First-principles data

| crystal | space group | system | method | remark | result |
|---|---|---|---|---|---|
| β-bismuth ferrite | - | external pressure of 2 GPa | r²SCAN | not the ground state | longest distance from Fe to its first shell of neighbours 2.043 Å; change in volume -1.059 % |
| FeCo<sub>2</sub>B | Pnma, No. 62 | (010)-plane biaxial strain: +2.4% | r²SCAN | - | longest distance from Fe to its first shell of neighbours 2.199 Å; strain normal to the (010) plane -2.075 % |